First-principles data

[r²SCAN] In2SnS in I-42d, -0.75% biaxial strain in the (001) plane: calculated electronic band gap = 0.00 eV